amorphous SiO₂ with 4.1 OH/nm², reaction O-SiH2(NEt2)* → O-SiH3* + EtN=CHMe (β-hydride elimination; following O-H* + SiH2(NEt2)2 → O-SiH2(NEt2)* + HNEt2; the grafted Si is bonded to one O of the surface), surface cell area 1.45 nm²
functional: r2SCAN+rVV10
remark: one patch of a glass that a learned potential made
Si-H distance at the transition state (a bond that the reaction forms): 1.61 Å
C-H distance at the transition state (a bond that the reaction breaks): 1.45 Å
Si-N distance at the transition state (a bond that the reaction breaks): 2.14 Å
lower bound on the transition state's imaginary frequency: 473 cm-1

β-Si₃N₄(0001) with 6.0 OH/nm² and 6.0 NH/nm², reaction C3H9Si* + H2 → C3H10Si + H* at a full inhibitor layer of (dimethylamino)trimethylsilane (bound by SiMe3(NMe2) + H* → SiC3H9* + C2H7N; 2.0 per nm²), 1.50 nm² surface unit cell
functional: r2SCAN+rVV10
remark: the slab has a lower form
Si-H distance at the transition state (a bond that the reaction forms): 1.73 Å
H-O distance at the transition state (a bond that the reaction forms): 1.34 Å
H-H distance at the transition state (a bond that the reaction breaks): 0.91 Å
Si-O distance at the transition state (a bond that the reaction breaks): 2.10 Å
lower bound on the transition state's imaginary frequency: 926 cm-1
zero-point correction to the transition-state energy (relative to the separated reactants): 0.11 eV

amorphous Al₂O₃ with 7.2 OH/nm², reaction C3H9Si* + H2 → C3H10Si + H* at a full inhibitor layer of chlorotrimethylsilane (bound by SiMe3Cl + H* → SiC3H9* + HCl; 2.7 per nm²), 1.11 nm² surface unit cell
functional: r2SCAN+rVV10
remark: one patch of a glass that a learned potential made; the slab has a lower form
Si-H distance at the transition state (a bond that the reaction forms): 1.77 Å
H-O distance at the transition state (a bond that the reaction forms): 1.07 Å
H-H distance at the transition state (a bond that the reaction breaks): 1.24 Å
Si-O distance at the transition state (a bond that the reaction breaks): 1.81 Å
lower bound on the transition state's imaginary frequency: 731 cm-1

Si₀.₅Ge₀.₅(100)-(2×1) with its dimer atoms each bearing one Cl, etch step (*Si)SiCl3 + H(g) → *Si• + SiHCl3(g) (H• breaking the last Si-Si back bond; once the site has reacted with 2 Cl2), surface unit cell of 1.22 nm²
functional: r2SCAN+rVV10
remark: includes the strain of a crowded layer; one random arrangement of the alloy; the saddle covers only part of the step
Si-H distance at the transition state (a bond that the reaction forms): 1.95 Å
Si-Si distance at the transition state (a bond that the reaction breaks): 2.49 Å
lower bound on the transition state's imaginary frequency: 315 cm-1

otherwise hydrogen-terminated Ge(110) surface, reaction Si2H5* → SiH* + SiH4(g) (elimination from an adsorbed fragment; the group's SiH3 leaves with one of its own H atoms) at two bonded surface atoms (Ge-Si2H5 and Ge-H), surface cell area 1.36 nm²
functional: r2SCAN+rVV10
Si-H distance at the transition state (a bond that the reaction forms): 1.52 Å
Si-Si distance at the transition state (a bond that the reaction breaks): 2.92 Å
Si-H distance at the transition state (a bond that the reaction breaks): 1.97 Å
lower bound on the transition state's imaginary frequency: 59 cm-1